## isolated neutral Si–Hf atom pair, lowest electronic state found, positive if the Hf end is positive
scalar-relativistic r2SCAN results
dipole moment (0.25 Å apart): 1.55 D
dipole moment (0.3 Å apart): 0.33 D
dipole moment (0.35 Å apart): -0.46 D
dipole moment (0.4 Å apart): -1.51 D
dipole moment (0.45 Å apart): 1.05 D
dipole moment (0.5 Å apart): 0.30 D

## gaseous AlBr3(py), py: pyridine
PBE0-D3(BJ) results
dipole moment: 8.82 D
HOMO energy: -7.61 eV
computed HOMO-LUMO gap: 4.96 eV
zero-point energy: 250.6 kJ/mol
standard entropy at 298 K: 466 J/(mol K)
harmonic wavenumber of the strongest infrared band: 467 cm-1

## isolated neutral Pd–Bi atom pair, lowest electronic state found, positive if the Bi end is positive
scalar-relativistic r2SCAN results
dipole moment (0.4 Å apart): 1.31 D
dipole moment (0.45 Å apart): -0.36 D
dipole moment (0.5 Å apart): -0.63 D
dipole moment (0.6 Å apart): 2.87 D
dipole moment (0.7 Å apart): 2.29 D
dipole moment (0.8 Å apart): 1.95 D

## isolated neutral Be–Mn atom pair, lowest electronic state found, positive if the Mn end is positive
scalar-relativistic r2SCAN results
dipole moment (0.1 Å apart): 1.59 D
dipole moment (0.125 Å apart): 2.41 D
dipole moment (0.15 Å apart): 2.41 D
dipole moment (0.2 Å apart): 2.31 D
dipole moment (0.25 Å apart): 2.23 D
dipole moment (0.3 Å apart): 2.21 D

## gaseous InH3(PH3)
PBE0-D3(BJ) results
dipole moment: 3.69 D
HOMO energy: -7.59 eV
computed HOMO-LUMO gap: 6.80 eV
zero-point energy: 114.8 kJ/mol
standard entropy at 298 K: 325 J/(mol K)
harmonic wavenumber of the strongest infrared band: 598 cm-1

## gaseous BHMeCl, name: chloro(methyl)borane
ωB97M-V without VV10//ωB97X-D3(BJ) results
dipole moment: 1.34 D

## isolated neutral H–P atom pair, lowest electronic state found, positive if the P end is positive
scalar-relativistic r2SCAN results
dipole moment (0.25 Å apart): -0.70 D
dipole moment (0.3 Å apart): -0.64 D
dipole moment (0.35 Å apart): -0.63 D
dipole moment (0.4 Å apart): -0.67 D
dipole moment (0.45 Å apart): -0.75 D
dipole moment (0.5 Å apart): -0.83 D

## gaseous WCp(CO)2(NO), name: dicarbonyl(cyclopentadienyl)(nitrosyl)tungsten
ωB97M-V without VV10//ωB97X-D3(BJ) results
dipole moment: 4.51 D